When neutral interstitial O (Oᵢ) in Zr₂SiGeO₈ in I-4 (24-atom supercell) is calculated with HSE06@PBE, the calculated widest gap near the Fermi level is 5.978 eV and the calculated gap between filled and empty levels is 5.978 eV.

We ran PET-MAD-S 1.6 (machine-learned potential) on a (100)-oriented surface of palladium indium arsenide Pd₂InAs in Pmn2₁ (3.5 Å slab) and found that its surface energy is 0.8 J/m2.

We ran PBEsol on a (010)-oriented surface of hafnium titanium carbide HfTiC in Cmmm (11.5 Å slab) and found that its work function is 3.5 eV.

When the (11-20) surface of Ga2Al3Sb5 in Cm (8.7 Å film) is calculated with HSE06, the electron affinity is 3.8 eV.